{"formula": "MnIr2In4", "sg": "R-3m", "xc": "MACE-MPA-0 (machine-learned potential)", "remark": "not the ground state", "V/N [Å³/atom]": 19.4}
{"formula": "Sc2NiAlO6", "sg": "#146", "xc": "r2SCAN", "V/N [Å³/atom]": 10.0}